First-principles data

With rev-vdW-DF2, we obtain for Al adatom defect on a suspended 1T-PtS2 monolayer (remark: the same atoms are lower as another defect; not checked against measurements) a formation energy when neutral (from fcc Al) of 1.15 eV.
With PBEsol, we obtain for Fe-substituted Pbca Hf0.5Zr0.5O2 (antipolar orthorhombic), Fe/(all cations) = 6.25%, compensating O vacancy site fraction = 1.56% (stress-free, Hf15Zr15Fe2O63 SQS supercell, one configuration) (remark: not checked against measurements) an energy relative to the polar Pca21 phase of -7.8 meV per formula unit.
With HSE06 on r2SCAN geometries, we obtain for a Ga atom (neighbours O at 1.84, 1.91, 1.97 and 2.01 Å; H at 1.71 Å; nearest metal Ga at 2.85 Å; 1.71 Å from the defect) at an O vacancy holding two H (charge +2; as one H on metal and a hydroxyl; the missing O was bonded to 3 Ga; nearest metals Ga at 1.8 Å, Ga at 1.9 Å, Ga at 2.4 Å, Ga at 3.1 Å and Ga at 3.5 Å) in amorphous Ga2O3 (a-Ga2O3) (remark: such values missed their lab check; a learned potential made the glass; the sign means little, as η is near 1) a quadrupole coupling C_Q of ⁷¹Ga of 14.6 MHz and a field-gradient asymmetry η of 0.95.
With transition-state theory on r2SCAN+rVV10, we obtain for the etch step (*O)3Si(CH3) + H2O(g) → (*O)2Si(CH3)(OH) + *OH (H2O breaking the Si-O back bond) on α-cristobalite SiO2(101) with 4.9 Si-CH3 per nm² (cell area 1.63 nm²) (remark: this method missed its lab check on barriers; a lower path may exist) a log10 of the rate of crossing the barrier in s⁻¹ (from the gas at 1 Torr, per free site, 25 °C) of -22.7, a log10 of the rate of crossing the barrier in s⁻¹ (from the gas at 1 Torr, per free site, 250 °C) of -12.2, a log10 of the rate of crossing the barrier in s⁻¹ (from the gas at 1 Torr, per free site, 600 °C) of -6.6, a log10 of the rate constant of crossing the barrier in s⁻¹ (from the adsorbed state, 25 °C) of -18.5, a log10 of the rate constant of crossing the barrier in s⁻¹ (from the adsorbed state, 250 °C) of -5.6 and a log10 of the rate constant of crossing the barrier in s⁻¹ (from the adsorbed state, 600 °C) of 1.2.
Calculations on the insertion reaction GaF3 + SiH2 → Ga(SiH2F)F2 in the gas phase with ωB97X-D3(BJ) yield a reaction entropy at 298 K and 1 bar of -131.7 J/(mol K) and a zero-point contribution to the reaction enthalpy of 17.4 kJ/mol.
Calculations on the aqueous cleavage of the Si-H bond of Si(OSiH3)3-H (a cluster model of silicon's native oxide) by NH2O⁻ (3 further explicit waters, etchant at 1 mol/L, an alternative to the lowest path found, associative path) with PBE0-D3(BJ)/SMD//B3LYP-D4 (remark: this method missed its lab check) yield a Gibbs energy barrier at 25 °C (largest rise from the reactants or any minimum reached first) of 57.7 kJ/mol.
With harmonic transition-state theory on RPBE//rev-vdW-DF2, we obtain for Si2H6(ads) → 2 SiH3(ads) on Mo(110) with 10.7 preadsorbed F atoms per nm² (supercell area of 1.12 nm²) (remark: the layer has a lower arrangement that the search missed; any barrier to entering the layer is left out; only an estimate, as no saddle converged; further bonds break past the saddle) a log10 of the reaction probability per collision from the gas (300 °C, if the layer doesn't block it) of -14.5.
With r²SCAN, we obtain for Ge diffusion in bulk fcc Al (remark: this method missed its lab check) an energy of the substitutional Ge above the most stable state of Ge there of 0.00 eV and an energy of the pair of substitutional Ge and a vacancy on Al sites above the most stable state of Ge there of 0.58 eV.
With ωB97M-V//ωB97X-D3(BJ), we obtain for bond cleavage in gaseous ZrO(OH)⁻ yielding Zr(OH)⁻ and a neutral O atom (remark: not checked against measurements) a dissociation energy at 0 K of 8.31 eV.
With r²SCAN, we obtain for L12 ScPd3 (Pm-3m) (r2SCAN structure) a ballistic conductance per area (across the (001) plane) of 0.580 ×10¹⁵ S/m², a ballistic conductance per area (across the (110) plane) of 0.628 ×10¹⁵ S/m² and a ballistic conductance per area (across the (111) plane) of 0.660 ×10¹⁵ S/m².
With r2SCAN-D4//ωB97X-D3(BJ), we obtain for the gas-phase insertion MoCl5 + SiCl2 → Mo(SiCl3)Cl4 (remark: the same calculation in ωB97M-V missed its lab check on transition metals' reaction enthalpies) a reaction enthalpy at 298 K of -184.0 kJ/mol.
Calculations on B-doped zinc-blende AlN (16.7% of cations replaced) (stress-free, Al40B8N48 SQS supercell, one configuration) with LDA (remark: not checked against measurements) yield an energy relative to the wurtzite phase of 67.1 meV per formula unit.
Calculations on a regular Hf-O bond near the interface of amorphous HfO2 on amorphous In2O3 (1.5 Å into the amorphous HfO2 from interface 2, total charge 0, reaction: among the atoms of Hf-O + H2, a step that breaks In-O, In-O, In-O, In-O, In-O, O-Hf and H-H and forms In-O, In-O, In-O, In-O, In-O, In-O, In-O, O-H and O-H) with RPBE + transition-state theory with a kT/h prefactor (remark: one path at one site in one model; a more direct path may be much lower; an end point may not be fully relaxed; may include a change elsewhere in the stack; more than one step, with one saddle converged; not checked against measurements) yield a log10 of the zero-point-corrected forward rate per second (at 125 °C) of 3.5 and a log10 of the zero-point-corrected forward rate per second (at 400 °C) of 7.6.
With rev-vdW-DF2, we obtain for fluorite-type NbH2 (Fm-3m) (remark: not checked against measurements) a harmonic free energy of formation at 200 °C (from solid Nb and H2 gas at 1 bar) of 0.002 eV/atom, a harmonic free energy of formation at 300 °C (from solid Nb and H2 gas at 1 bar) of 0.051 eV/atom and a harmonic free energy of formation at 400 °C (from solid Nb and H2 gas at 1 bar) of 0.100 eV/atom.
With r2SCAN on r2SCAN+rVV10 geometries, we obtain for a C atom (in C7H13N2Zr; bonded to 3 H and N; one of 2 alike) of the adsorbed product of the step N-Zr(C5H5)(NMe2)2* + NH3 → N-Zr(C5H5)(NH2)(NMe2)* + HNMe2 (earlier: ZrCp(NMe2)3 binds at N-H and loses NMe2 as HNMe2) on β-Si3N4(0001) with 6.0 NH2 and 6.0 NH per nm² (coverage 0.67 per nm²) (remark: the product may have lower forms) a Bader charge of C (ground state) of 0.36 e, a Bader charge of C (with the core hole, counting its charge) of -0.76 e, an adsorbate's gain of Bader electrons with the core hole (which overstates the charge transfer) of 0.11 and a range of the initial-state C 1s shifts over the like atoms (highest less lowest) of 0.10 eV.
With rev-vdW-DF2//r2SCAN+rVV10, we obtain for the reaction CH3* + H* → CH2* + H2(g) (elimination from an adsorbed fragment; the group's H leaves with the other site's H, and its C atom bonds to that site) at an atom of a step's edge and a top atom bonded to it (Si-CH3 and C-H) on H-covered 4H-SiC(000-1) with bilayer steps, apart from the reacting sites (2.62 nm² supercell) (remark: not checked against measurements) a reaction energy (to the separated products) of 3.08 eV, a reaction energy (to the adsorbed products, before desorption) of 3.01 eV and a desorption energy of the gaseous product of 0.07 eV.
With PBEsol, we obtain for planar-constrained hexagonal h-GaN doped with Si on 6.25% of cation sites and charge-balanced by 2.08% cation vacancies (stress-free, Ga44Si3N48 SQS supercell, one configuration) (remark: not checked against measurements) a lattice constant a of 3.285 Å and a lattice constant c of 4.716 Å.
Calculations on N-for-O substitution in the TiN(001)/a-ZrO2/TiN(001) stack (excess O: 5.2 nm⁻²) (distance to the outermost electrode plane 2.0 Å, interface 1, neighbours: 1 Ti, 2 Zr, sheet density 8.6×10¹³ cm⁻²) with PBEsol (remark: one site in one model; not checked against measurements) yield a formation energy at the electrode's Fermi level (against N2 molecules and O2 molecules) of 3.57 eV.
With ωB97M-V//ωB97X-D3(BJ), we obtain for the gas-phase DEA pathway of Mo(CO)5(PH3) with Mo(CO)4(PH3)⁻ as the ionic fragment and CO as the neutral fragment (remark: not checked against measurements) a thermochemical threshold energy at 0 K of 0.18 eV.
With HSE06 ΔSCF on r2SCAN+rVV10 geometries, we obtain for an S atom (bonded to H and C, and to Al of the surface) of intact adsorbed MeSH on clean α-Al2O3(0001) surface (at a coverage of 0.73/nm²) (remark: not checked against measurements) a core-level S 2p3/2 binding-energy shift (relative to S bonded to H and C in gaseous MeSH) of 0.73 eV.
Calculations on a +2 charged peroxide defect (self-trapped holes) in amorphous indium gallium zinc oxide (In:Ga:Zn = 2:1:1) (in the few-Å vicinity of a VBM O atom, initially threefold coordinated (Zn 1.92 Å, In 2.06 Å, In 2.13 Å)) with r²SCAN (remark: a learned potential made the glass; not checked against measurements, and a related check on crystals missed; one site in one model) yield a transition level below conduction band (+2/0) of 1.22 eV and a transition level above valence band (+2/0) of 0.03 eV.
With r2SCAN+rVV10, we obtain for Al0.67Sc0.33N (wurtzite), Ga content 8.33% of cation sites ((0001) layer under equibiaxial strain of 0%, one Al28Sc16Ga4N48 special quasi-random cell, domain-wall-free polarity inversion through the h-BN-like layered structure) (remark: not checked against measurements) a switching barrier of 244.8 meV per formula unit and an energy of the reversed state relative to the start, with the dopants left in place of 2.0 meV per formula unit.
With optB88-vdW//rev-vdW-DF2, we obtain for the reaction Ru(Me-amd)* + O* → Ru(CH3NC(CH2)NCH3)* + OH* on Ru(10-11) (Me-amd: N,N'-dimethylacetamidinate) (remark: the same calculation in rev-vdW-DF2 missed its lab check; the barrier may be too low, as DFT didn't follow the whole path) an activation barrier from the separately adsorbed reactants of 0.98 eV.
Calculations on an H atom (neighbours In at 1.82 Å (which has 5 O), In at 2.03 Å (5 O); nearest O at 2.73 and 2.78 Å) at interstitial H (charge -1; as H on metal; nearest metals In at 1.8 Å, In at 2.0 Å, In at 3.1 Å, In at 3.4 Å and In at 3.4 Å) in amorphous In2O3 (a-In2O3) with LAK on r2SCAN geometries (remark: such values missed their lab check, which had only other elements; a learned potential made the glass; usually not the lowest form at this charge; includes a lasting rearrangement of the glass) yield a quadrupole coupling C_Q of ²H of 0.070 MHz and a field-gradient asymmetry η of 0.06.
With a collision-limit estimate on r2SCAN-D4//PBE0-D3(BJ), we obtain for the gas-phase reaction [AlCl2(OEt)]2 → 2 AlCl2(OEt) (remark: not checked against measurements) a log10 of an upper bound on the high-pressure rate constant in s⁻¹ (200 °C) of -11.4, a log10 of an upper bound on the high-pressure rate constant in s⁻¹ (300 °C) of -5.7 and a log10 of an upper bound on the high-pressure rate constant in s⁻¹ (400 °C) of -1.7.
With HSE06-D3(BJ)//r2SCAN+rVV10, we obtain for the reaction Hf(acac)2* + F* + Sn(acac)2(g) → Hf(acac)3* + SnF(acac)(g) at the added Hf atom (originally bonded to 6 F) on HfF4 (100) with one HfF4 unit added (1.52 nm² supercell) (remark: not checked against measurements; a state may be metastable; crowded by its periodic images) a reaction energy of the ligand's uptake of -0.53 eV.
Calculations on a top Zr atom (originally bonded to 6 F) carrying 3 CH3 (the surface has 3 F fewer) on ZrF4 (β polymorph), (-111) surface (1.80 nm² supercell) with r2SCAN+rVV10 yield a Bader charge of the Zr atom of 2.51 e, a total Bader charge of the ligands of -1.43 e, an outward displacement of the Zr atom of 0.34 Å, a length of the Zr atom's shortest bond to the surface of 2.08 Å and a number of the Zr atom's remaining bonds to the surface of 4.
Calculations on the gas-phase reaction MoCl → Mo + Cl with PBE0-D3(BJ) yield a Mo-Cl distance to the leaving ligand in the reactant of 2.288 Å, a total Wiberg-Mayer bond order to the leaving ligand of 0.92, a relaxed force constant of the bond that breaks of 212 N/m, a Bader charge on the leaving ligand in the reactant of -0.62 e and an electronic dissociation energy to unrelaxed fragments of 369 kJ/mol.
With r2SCAN+rVV10, we obtain for clean monoclinic HfO2(-111) substrate after C2H4 adsorption (molecular adsorption, coverage 0.76 nm⁻²) an adsorption energy (negative if bound) of -0.66 eV.
With rev-vdW-DF2, we obtain for CH3CH2CH2C adsorbed on the (010) surface of ScSi with mixed Sc/Si termination (lattice parameters c < a < b) (remark: this method missed its lab check; the program warned about an electronic state) a formation energy (against CH4(g) and H2(g)) of 3.06 eV.
Calculations on amorphous indium zinc oxide (5:1 In:Zn) with one O replaced by Cl with HISS (remark: a learned potential made the glass; not checked against measurements; some sites trap no further electrons; some of its traps are shallow in r2SCAN, and may ionise in a larger cell) yield a standard deviation over sites of the transition level (+1/-1) of 0.26 eV.
With r²SCAN, we obtain for magnesium at the coincidence-lattice interface of copper (111) with the titanium-terminated (111) face of TiN (solute replacing Cu, d = 1.1 Å from the interface plane, solute density 1/0.66 nm⁻², coincidence cell 4:3, twist 30°, ε(TiN) = -2.4%, -2.4%) (remark: not checked against measurements; an idealized interface, with no sites tried inside the TiN) a segregation energy from a substitutional site in bulk Cu (negative if bound) of 0.23 eV.